Simulation summary

## HF$_{2}$⁻ attack in aqueous solution that breaks the Si–Si bond of Si(OH)-Si below the dimer of a nine-atom Si(100) cluster passivated with hydrogen, plus 3 explicit H2O, etchant conc. 1 M, proceeding associatively
r²SCAN-D4/SMD//B3LYP-D4 results
remark: this method missed its lab check; the change with temperature is unreliable
base-10 logarithm of the per-bond Eyring rate in s⁻¹ at 80 °C and an etchant concentration of 1 mol L⁻¹: 2.9

## bare TiN(100), reaction Mo(PhEt)2 → Mo(PhEt)* + PhEt* (Mo(PhEt)2 = bis(ethylbenzene)molybdenum), 1.16 nm² cell
rev-vdW-DF2//r²SCAN+rVV10 results
remark: r2SCAN+rVV10 missed its lab check on barriers; from a constrained structure, not a true saddle
E$_{TS}$ − E$_{IS}$, with the adsorbed state as initial state (IS): 1.22 eV

## isolated system of one neutral helium atom and one neutral boron atom, lowest-lying state found, unrestricted orbitals
scalar-relativistic LDA results
remark: unlike r2SCAN's
net number of unpaired electrons at 0.3 Å: 1
net number of unpaired electrons at 0.35 Å: 1
net number of unpaired electrons at 0.9 Å: 1

## the aqueous cleavage of the Hf-O bond of Hf(OH)3-OHf(OH)3 (a cluster model of HfO2) by HF2⁻, 3 further explicit waters, etchant at 1 mol/L, a path on which the metal first binds the new group
r²SCAN-D4/SMD//B3LYP-D4 results
remark: this method missed its lab check; includes the metal's uptake of water; the metal may hold too few waters; forms with a further bridge, which can be much lower, were left out
free-energy change from the separated reactants to the third intermediate at 25 °C (scissile bond intact, incoming non-water group coordinated to the metal): -164.4 kJ/mol
free energy of the Hf–O bond-breaking transition state TS4 relative to the isolated reactants at 25 °C: -119.3 kJ/mol
ΔG(separated reactants → product complex) at 25 °C: -126.6 kJ/mol

## amorphous HfO$_{2}$ with 6.7 OH/nm², reaction Hf(MeCp)2Me2 → Hf(MeCp)2Me* + Me* (Hf(MeCp)2Me2 = dimethylbis(methylcyclopentadienyl)hafnium), surface cell area 1.19 nm²
r²SCAN+rVV10 results
remark: one patch of a glass that a learned potential made; other bonds change too
Hf–O separation at the saddle point for the bond that forms: 2.35 Å
C–Hf separation at the saddle point for the bond that forms: 2.49 Å
d$_{TS}$(Hf–C) of the bond cleaved in the reaction: 2.71 Å
lower bound on the imaginary frequency along the reaction coordinate at the transition state: 138 cm⁻¹

## wurtzite GaN with La on 16.7% of the cation sites, (0001) film at -3% biaxial strain, one quasi-random Ga40La8N48 cell
LDA results
remark: not checked against measurements
open-circuit LA velocity along c, v$_{L}$^D: 7.02 km/s

## unimolecular decomposition of CHFClI(g) to CHClI(g) and F(g)
r²SCAN-D4//ωB97X-D3(BJ) results
remark: not checked against measurements
ΔE$_{diss}$(0 K): 4.41 eV

## Si, H–Ge complex (H$_{\mathrm{i}}$–Ge$_{\mathrm{Si}}$), charge +1, nearly C3v symmetry, local vibrational mode: the only one, an asymmetric Si-H-Ge stretch
r²SCAN results
remark: the structure may be metastable in r2SCAN; rough, as the stretch pulls hard on its neighbours
harmonic wavenumber ν̃: 2115 cm⁻¹
harmonic wavenumber for a supercell of 64 lattice sites with single-k-point sampling: 2119 cm⁻¹
wavenumber ν̃ in the harmonic approximation for ²H on the defect's H site: 1504 cm⁻¹

## amorphous mixed oxide of indium, gallium and zinc in the atomic proportions 3:1:2, O atom (bonded to 2 In, 1 Ga and 1 Zn; to 2 In and 1 Ga without the defect; 3.46 Å from the defect) at an O vacancy (charge 0; the missing O was bonded to 1 In, 2 Ga and 1 Zn; nearest metals In at 1.7 Å, Ga at 2.0 Å, Zn at 2.1 Å, Ga at 2.2 Å and In at 3.7 Å)
r²SCAN results
remark: not checked against measurements; a learned potential made the glass; it may ionize in a larger cell; with the core hole its sign may differ
O 1s binding energy shift in the initial-state approximation, relative to the O mean in the pristine film: -0.11 eV
initial-state ΔBE(O 1s) vs. the same atom without the defect: 0.30 eV

## gas-phase dissociation Hf(SiMe3)Cl3⁻ → HfCl3⁻ + SiMe3
ωB97M-V//ωB97X-D3(BJ) results
remark: not checked against measurements
0 K dissociation energy: 2.57 eV

## surface reaction SiH$_{4}$_ads + Cl_ads → SiH$_{3}$_ads + HCl_ads on Si-terminated TaSi$_{2}$(10-12)
r²SCAN+rVV10//rev-vdW-DF2 results
remark: the same calculation in rev-vdW-DF2 missed its lab check; only an estimate, as no saddle converged
E$_{TS}$ − E$_{IS}$, with the reactants adsorbed separately as the initial state: 1.84 eV

## amorphous In-Ga oxide (In:Ga = 1:2), O atom (bonded to 1 In and 2 Ga at 1.81 to 2.28 Å), defect-free, quenched sample 1
LAK on r²SCAN geometries results
remark: such values missed their lab check; a learned potential made the glass
oxygen-17 quadrupolar coupling C_Q: 5.69 MHz